{"formula": "wurtzite AlN", "sg": "P63mc", "case": "interstitial H, charge +1, atom: N with 1 H at 1.01 Å and 3 Al at 1.90 Å, 1.0 Å from the defect", "xc": "r²SCAN", "N Bader charge q (ground state) [e]": -1.95, "change in N Bader charge relative to the perfect crystal [e]": 0.45}
{"formula": "β-trisilicon tetranitride", "case": "substitutional Ge on the N site, charge -1, on the N site with 3 Si at 1.73 to 1.74 Å", "xc": "r²SCAN", "avg. Bader charge (3 N sites, 3.2 Å from defect center) [e]": -2.34, "Bader atomic charge at a single Si site (distance to defect centre: 3.6 Å) [e]": 3.11, "Bader atomic charge at a single N site (distance to defect centre: 3.7 Å) [e]": -2.34, "Bader atomic charge at a single Si site (distance to defect centre: 4.3 Å) [e]": 3.11}
{"formula": "a-HfO2 functionalized with OH at 6.7 groups/nm²", "case": "N atom (bonded to 2 H and N; accepting an H bond from O, donating an H bond to O) of intact adsorbed N2H4, coverage 0.84 per nm²", "xc": "r²SCAN on r²SCAN+rVV10 geometries", "remark": "one small patch, and a learned potential made the glass", "ground-state q_Bader(N) [e]": -0.82, "final-state Bader charge of N, including the core-hole charge [e]": -0.91, "adsorbate's uptake of Bader electrons in response to core ionisation (overstates the charge transfer)": 0.18}
{"formula": "α-cristobalite SiO2(101) with 4.9 single silanols per nm²", "case": "N atom (in a molecule with no bond to the surface; bonded to H, C and Si; accepting an H bond from O, donating an H bond to O; one of 2 alike) of intact adsorbed SiH2(NHtBu)2, coverage 0.61 per nm²", "xc": "r²SCAN on r²SCAN+rVV10 geometries", "ground-state q_Bader(N) [e]": -1.59, "final-state Bader charge of N, including the core-hole charge [e]": -1.37, "adsorbate's uptake of Bader electrons in response to core ionisation (overstates the charge transfer)": 0.11, "range (max − min) of N 1s shifts over like atoms in the initial-state approximation [eV]": 0.17}
{"formula": "clean (10-10) surface of GaN", "case": "surface N atom (bonded to 3 Ga, and to C of the adsorbate; 0.1 Å above the adsorbate-free surface's top heavy atom) beside reacted InMe3 (split into CH3In (on Ga and N), CH3 (on N) and CH3 (on Ga)), coverage 1.01 per nm²", "xc": "r²SCAN on r²SCAN+rVV10 geometries", "remark": "other products may be lower", "ground-state q_Bader(N) [e]": -1.40, "final-state Bader charge of N, including the core-hole charge [e]": -1.25}
{"formula": "(2×2)-O_hcp/Ru(0001) at θ_O = 0.25", "case": "N atom (bonded to 2 C and Si) of intact adsorbed SiMe3(NMe2), coverage 0.99 per nm²", "xc": "r²SCAN on r²SCAN+rVV10 geometries", "ground-state q_Bader(N) [e]": -1.45, "final-state Bader charge of N, including the core-hole charge [e]": -1.30, "adsorbate's uptake of Bader electrons in response to core ionisation (overstates the charge transfer)": 0.35}
{"formula": "monoclinic gallium sesquioxide", "case": "N–vacancy complex (N_O–Va_O), charge +1, on the Ga site with 4 O at 1.84 to 1.87 Å, the O site with 4 Ga at 1.87 to 2.08 Å and the O site with 4 Ga at 1.87 to 2.08 Å, atom: N with 4 Ga at 1.89 to 2.02 Å, part of the defect", "xc": "r²SCAN", "N Bader charge q (ground state) [e]": -1.55}